1. NbTaN2 (Imm2, orthorhombic): LDA heat of formation -1.54 eV atom⁻¹
2. GeSiO4 (C222_1, orthorhombic): LDA (remark: doubtful: it includes the strain energy of another functional's geometry) heat of formation -2.51 eV atom⁻¹
3. PdSe2 (Pa-3, cubic): GGA-PBE (remark: doubtful: it includes the strain energy of another functional's geometry) heat of formation -0.19 eV atom⁻¹
4. CuMgZnGaS4 (I-4): GGA-PBE heat of formation -0.85 eV atom⁻¹
5. TaTi (Cmmm, orthorhombic): GGA-PBEsol heat of formation 0.06 eV atom⁻¹
6. spinel MgY2S4 (Fd-3m, cubic): rev-vdW-DF2 heat of formation -2.07 eV atom⁻¹
7. CrAsBr (P3m1, trigonal): rev-vdW-DF2 heat of formation -0.22 eV atom⁻¹
8. FeNi (C2, monoclinic): GGA-PBEsol heat of formation -0.01 eV atom⁻¹
9. Ca2Sr2SiGe (Pmn2_1, orthorhombic): PW91 (remark: doubtful: it includes the strain energy of another functional's geometry) heat of formation -0.56 eV atom⁻¹
10. CrTiCl6 (C2, monoclinic), 2D sheet, 1 ML: rev-vdW-DF2 heat of formation -1.46 eV atom⁻¹
11. W2TaC3 (P-6m2, hexagonal): PET-OMat-S (machine-learned potential) heat of formation -0.23 eV atom⁻¹
12. SnZnCdO4 (Pmma, orthorhombic): PBE+D3(BJ) heat of formation -1.47 eV atom⁻¹
13. GaIn2As2Sb (Imm2, orthorhombic): PET-MAD-S 1.6 (machine-learned potential) heat of formation -0.33 eV atom⁻¹
14. YTe3 (Cmcm, orthorhombic), 2D sheet, 1 ML: PBE+D3(BJ) heat of formation -0.90 eV atom⁻¹
15. In2SeS (P-3m1, trigonal): r2SCAN+D4 heat of formation -0.71 eV atom⁻¹
16. InGaAl2S6 (R3): PET-OMat-S (machine-learned potential) heat of formation -0.74 eV atom⁻¹